DFT results

PBEsol run on Sn5Ge (space group No. 22), (001) biaxial strain, ε = -1% finished: volume = 25.1 Å³ per atom
PBEsol run on IrAgRuAl9 (space group No. 99) finished: volume = 14.9 Å³ per atom